[DFT-HSE06] RhCo3As4P4 (P1, no. 1): median ħω of optical transitions = 3.902 eV, ΔH_mix relative to RhAsP (P21/c) and CoAsP (P21/c) = 16.16 meV/atom
[r2SCAN+D3(BJ)] SnMoTi (I4/mmm, no. 139), (110) face, 8.9 Å thick (remark: doubtful: it includes the strain energy of another functional's geometry): E_surf = 1.96 J/m2
[DFT-HSE06] CuMgCa (P21/c, no. 14), Li-on-Mg substitution, 1/8 substitution: electronic DOS in a window of about ±0.4 eV centered on the Fermi energy = 0.465 states/eV per atom
[r2SCAN+D3(BJ)] Ga4Te2SeS, neutral Ga vacancy (site 6 of 8) in a sheet, 32 atoms per supercell (remark: doubtful): WF = 5.30 eV
[DFT-PBEsol] Au6RhZr2 (C2/m, no. 12), (001) face, 6.2 Å thick (remark: doubtful): electronic DOS in a window of about ±0.2 eV centered on the Fermi energy = 0.824 states/eV per atom
[HISS] ZnCd3S4 (Cc, no. 9): calculated widest band gap in the vicinity of the Fermi level = 2.748 eV, calculated HOMO-LUMO energy gap ΔEHL = 2.748 eV
[WC] Al2HfSr3O9 (P-3m1, no. 164), neutral Sr vacancy (site 2 of 2), 45 atoms per supercell: electronic DOS in a window of about ±0.4 eV centered on the Fermi energy = 0.674 states/eV per atom
[MS1] Pt2TiSSe5 (P3m1, no. 156): electronic DOS in a window of about ±0.4 eV centered on the Fermi energy = 0.163 states/eV per atom
[DFT-HSE06] Pt4VTa3 (Fmm2, no. 42): calculated energy band gap = 0.00 eV
[HSE12s] Al3PdCo2 (P4/mmm, no. 123), (110) face, 7.9 Å thick (remark: doubtful: the cells may be in different spin or electronic states, so their differences needn't come from the stated change): WF = 4.61 eV
[DFT-HSE06] ZrPd2Zn2 (P4/mbm), (100) surface, 11.0 Å film (remark: doubtful: it includes the strain energy of another functional's geometry): E_surf = 1.63 J/m2
[DFT-PBEsol] Co2Rh3Ru3 (R-3m, no. 166): formation energy from the elements = 0.11 eV per atom
[DFT-PBEsol] RuMoNb3 (C2/c, no. 15), W-on-Mo substitution, 1/6 substitution: substitution energy = 0.26 eV
[WC] HgMgS2 (R-3m, no. 166), (11-20) face, 3.9 Å thick: calculated energy band gap = 2.59 eV
[DFT-PBEsol] MnCaCsCl6 (C2, no. 5), (100) face, 13.8 Å thick: E_surf = 0.15 J/m2
[HSEsol] CoCrAs2 (Pmn21), (100) surface, 5.2 Å film: magnetization M = 1.08 Bohr magnetons per atom
[BEEF-vdW] InCu2Ba (R-3m, no. 166), Ga-on-In substitution, 1/8 substitution: electronic DOS in a window of about ±0.4 eV centered on the Fermi energy = 0.546 states/eV per atom
[r2SCAN50] Pb3Mg3S4Se2 (C2, no. 5), neutral Mg vacancy (next to 2 S and 2 Se), 36 atoms per supercell (remark: doubtful): calculated widest band gap in the vicinity of the Fermi level = 1.942 eV
[DFT-r2SCAN] InNi2Co2Sb (P-6m2, no. 187) (remark: not the ground state; doubtful): bulk modulus K = 144 GPa
[DFT-PBEsol] Cu6Pt5PdNi2Co2 (P1, no. 1): formation energy from the elements = 0.01 eV per atom
[optB86b-vdW] Ga4Co5Cr (P4/mmm, no. 123): magnetization M = 0.36 Bohr magnetons per atom
[DFT-HSE06] Ga2Zn2Ca2Sr (R-3m, no. 166), neutral antisite Zn on the Ga sublattice, 28 atoms per supercell: electronic DOS in a window of about ±0.4 eV centered on the Fermi energy = 0.345 states/eV per atom
[PBEsol+D3(BJ)] HgCd4Se2Te3 (R3m, no. 160), (010) face, 4.5 Å thick (remark: doubtful: it includes the strain energy of another functional's geometry): E_surf = 0.44 J/m2
[DFT (LDA)] Po2Bi2S (R-3m), sheet, 1 layer: me* = 0.05 m_0
[mBEEF] Ga2In2PAs3 (P3m1, no. 156), neutral antisite Ga on the P sublattice, supercell size: 32 atoms, reference: pure elements (remark: doubtful: it includes the strain energy of another functional's geometry): formation energy = 1.88 eV
[DFT-HSE06] NiCoFe3 (P4mm, no. 99): calculated energy band gap = 0.00 eV
[DFT-PBEsol] In3Al3P2As4 (P3m1), Ge substituting for P (next to 4 Al), 1 in 6 (remark: doubtful: the moment doesn't fit the electron count, so bands are partly filled on this k-mesh): total magnetization of the cell = 0.512 μB, largest on-site spin moment = 0.056 μB
[DFT (LDA)] PdMoHf2 (Fm-3m, no. 225), (110) face, 4.6 Å thick (remark: doubtful): electronic DOS in a window of about ±0.2 eV centered on the Fermi energy = 0.689 states/eV per atom
[DFT (LDA)] SnO2 (Fd-3m): bulk modulus K = 90 GPa [expt.: SnO2 (P42/mnm): bulk modulus 205 GPa]
[optB88-vdW] AgPbSeF (P4/nmm), (100) surface, 12.3 Å film: electron affinity = 3.56 eV
[LC-ωPBE] Cu3CsS2 (P-3m1, no. 164): calculated widest band gap in the vicinity of the Fermi level = 7.043 eV, calculated HOMO-LUMO energy gap ΔEHL = 7.043 eV
[vdW-DF3-opt2] GaCuAu4 (Cmmm, no. 65), (010) face, 21.7 Å thick: WF = 5.14 eV